PBEsol ΔSCF on r²SCAN+rVV10 geometries predicts that a C atom (in a molecule with no bond to the surface; bonded to 3 H and N; one of 4 alike) of intact adsorbed SiMe2(NMe2)2 on OH-terminated α-cristobalite SiO₂(101) bearing 4.9 single Si–OH groups per square nanometer (coverage 0.61 × 10¹⁴ cm⁻²) (remark: not checked against measurements) has a core-level C 1s binding-energy shift (relative to C bonded to 3 H and N in gaseous SiMe2(NMe2)2) of 0.04 eV.

PBEsol ΔSCF on r²SCAN+rVV10 geometries predicts that a C atom (in C4F5; bonded to 2 C and F) of reacted hexafluorobutadiene (split into C4F5 (on O) and F (on Hf)) on aminated monoclinic HfO₂(001) slab with 3.8 NH₂ and 3.8 OH per nm², both in bridge sites (coverage 0.95 × 10¹⁴ cm⁻²) (remark: not checked against measurements; the surface is metastable, as it has a lower form; other products may be lower) has a core-level C 1s binding-energy shift (relative to C bonded to 2 C and F in gaseous C4F6) of -2.34 eV.